First-principles data

gas-phase reaction AsCl2(NiPr2) → AsCl2 + NiPr2 | PBE0-D3(BJ) | r(As-N), leaving ligand, reactant geometry 1.787 Å | total Mayer-Wiberg bond order to the leaving ligand 1.04 | relaxed force constant of the breaking bond 385 N/m | QTAIM charge of the leaving ligand in the reactant -0.40 e | electronic dissociation energy to unrelaxed fragments 274 kJ/mol
symmetric [010] tilt grain boundary on the (102) plane in rutile TiO<sub>2</sub> | DFT (r2SCAN) (remark: not checked against measurements; may depend on the cell's size) | excess energy of the grain boundary per unit area 0.888 J m-2 | excess volume per unit area 0.10 Å
elementary step Mo(NH)(OH)Cl* → Mo(NH)(OH)* + Cl* on β-Mo<sub>2</sub>N(001) (Mo/N termination) | r²SCAN+rVV10//rev-vdW-DF2 (remark: the same calculation in rev-vdW-DF2 missed its lab check) | activation barrier relative to the adsorbed reactant 0.11 eV
InGaZnO<sub>4</sub> quenched into the amorphous state at 3 K ps⁻¹, In atom (neighbours O at 2.06, 2.18, 2.20, 2.27 and 2.29 Å; nearest metal Zn at 2.92 Å; 2.08 Å from the defect) at an O vacancy (charge +1; the missing O was bonded to 2 In and 1 Ga; nearest metals In at 2.0 Å, Ga at 2.0 Å, In at 2.1 Å, Ga at 3.3 Å and Zn at 3.5 Å) | DFT (r2SCAN) (remark: not checked against measurements; a learned potential made the glass; it may ionize in a larger cell; this method's Ga and In couplings were 30 to 70% too small in two measured radicals; the isotropic part lacks core polarization; this form is never the stable one in HSE06) | isotropic hyperfine interaction with the indium-115 nucleus 854 MHz | ¹¹⁵In hyperfine coupling tensor principal component (smallest in magnitude) 822 MHz | second-strongest principal hyperfine coupling to the indium-115 nucleus 826 MHz | largest-magnitude principal value of the ¹¹⁵In hyperfine tensor 913 MHz